HfFe2Si2 (Pbcm, No. 57)
functional: DFT-r2SCAN
energy gain ΔE of the spin-spiral (SS) state vs. the lowest collinear state: 0.0 meV per magnetic atom
twist rate of the spin spiral: 0 ° per nm
deviation from collinearity of the nearest mutually rotated spins in the spin spiral: 0.00 °
portion of the energy cost of twisting the magnetic order offset by frustrated couplings: 15 %

Al2Zr3P8O24F10 (P-1)
functional: r²SCAN+rVV10
bulk modulus K: 26 GPa

MgBe2H6 (C2/c, No. 15)
functional: DFT-r2SCAN
crystal density: 0.99 g/cc
cohesive energy of the solid: 2.73 eV/atom

Pd2Ir2S5 (Pc, No. 7)
functional: r²SCAN+rVV10
volume per atom: 16.9 Å^3/atom

Cu5O4 (P4/mbm, No. 127)
functional: r²SCAN+U
volume per atom: 11.0 Å^3/atom

BeGa2O4 (Fd-3m, No. 227)
functional: DFT-r2SCAN
bulk modulus K: 210 GPa

CaMg7V6O14 (R-3, No. 148)
functional: r²SCAN+U
total magnetic moment per atom: 0.00 μ_B/atom

hexagonal nickel(II) telluride
functional: r²SCAN+rVV10
E_form: -0.16 eV/atom
experiment: formation enthalpy -37.6 kJ/mol (NiAs type, 298 K)

LaCu5Si (P-1)
functional: DFT-r2SCAN
crystal density: 7.30 g/cc
energy above the lowest-energy combination of other phases: 26 meV atom⁻¹
cohesive energy of the solid: 4.28 eV/atom
electronic density of states at the Fermi level N(EF): 0.32 per eV per atom

Hf3V8Cr (P3m1, No. 156)
functional: DFT-r2SCAN
modulus of rigidity (G): 40 GPa
elastic modulus: 108 GPa

NaPb3PmO5 (P-1, No. 2)
functional: DFT-r2SCAN
crystal density: 7.24 g/cc
energy above the lowest-energy combination of other phases: 10 meV atom⁻¹

ordered In0.6Ga0.4Sb (C2, No. 5)
functional: r²SCAN+rVV10
E_form: -0.20 eV/atom

InCr2BS6 (Pna21)
functional: r²SCAN+rVV10
largest site-resolved magnetic moment: 2.61 Bohr magnetons
magnetisation μ0M: 0.00 T
min(E_non-FM) − EFM: -19 meV per magnetic atom

SrCuF4 (I4/mcm, No. 140)
functional: r²SCAN+U
total magnetic moment per atom: 0.00 μ_B/atom

CuAgC (P3)
functional: DFT-r2SCAN
crystal density: 7.85 g/cc
energy above the lowest-energy combination of other phases: 57 meV atom⁻¹
cohesive energy of the solid: 4.74 eV/atom
electronic density of states at the Fermi level N(EF): 0.18 per eV per atom

MnFeSi4 (P4/mmm, No. 123)
functional: DFT-r2SCAN
volume per atom: 12.5 Å^3/atom

cubic barium fluoride, partner: Ag(111), face: (1 1 1)
functional: DFT-r2SCAN
W_adh with Ag(111) (DFT, r²SCAN): 0.17 J m-2
wetting ratio Wad/2γ with Ag(111) (r²SCAN): 0.10
interfacial energy with Ag(111) (r2SCAN): 1.08 J m-2

Cr5Sn2S6 (P-3m1, No. 164)
functional: DFT-r2SCAN
E_form: -0.62 eV/atom

V4SiO9 (Pc, No. 7)
functional: r²SCAN+U
crystal density: 3.81 g/cc
energy above the lowest-energy combination of other phases: 122 meV atom⁻¹

Sc4FeSe (Pnma, No. 62)
functional: DFT-r2SCAN
bulk modulus K: 58 GPa

Gd3Ni2Pb (Pnma, No. 62)
functional: DFT-r2SCAN
volume per atom: 24.7 Å^3/atom

Ba2CuTe3 (C2/m, No. 12)
functional: DFT-r2SCAN
computed VBM–CBM gap: 1.18 eV

Rb2AuBi (Cmcm, No. 63)
functional: DFT-HSE06
computed direct gap Eg^dir: 1.34 eV
computed Eg (with SOC): 1.29 eV

BiCuVO6 (P1, No. 1)
functional: r²SCAN+rVV10
total magnetic moment per atom: 0.00 μ_B/atom

AlGe (R-3m, No. 166)
functional: DFT-r2SCAN
crystal density: 3.47 g/cc
cohesive energy of the solid: 3.48 eV/atom
electronic density of states at the Fermi level N(EF): 0.353 per eV per atom

MgMn2GaGe2 (P4mm, No. 99)
functional: DFT-r2SCAN
modulus of rigidity (G): 36 GPa
elastic modulus: 91 GPa

LaAlZrO5 (C2/c, No. 15)
functional: DFT-r2SCAN
crystal density: 5.12 g/cc
cohesive energy of the solid: 7.03 eV/atom

Rb3Y2(AsO4)3 (C2/c, No. 15)
functional: DFT-r2SCAN
crystal density: 4.10 g/cc
energy above the lowest-energy combination of other phases: 37 meV atom⁻¹
cohesive energy of the solid: 4.96 eV/atom

Ge2TeS6 (P21, No. 4)
functional: r²SCAN+rVV10
crystal density: 3.52 g/cc
energy above the lowest-energy combination of other phases: 44 meV atom⁻¹
cohesive energy of the solid: 3.45 eV/atom

aluminum telluride (P21/m, No. 11)
functional: r²SCAN+rVV10
crystal density: 4.41 g/cc
cohesive energy of the solid: 3.51 eV/atom
experiment: Al2Te3 (hexagonal, P63mc): density 4.5 g/cm³; Al2Te3 (phase not stated): cohesive energy 3.36 eV per atom (heats of formation)

BaIn2ZrSe6 (P-1, No. 2)
functional: DFT-r2SCAN
crystal density: 5.00 g/cc
energy above the lowest-energy combination of other phases: 43 meV atom⁻¹

ordered CdSe0.2S0.8 (R3m, No. 160)
functional: DFT-HSE06
computed VBM–CBM gap: 1.71 eV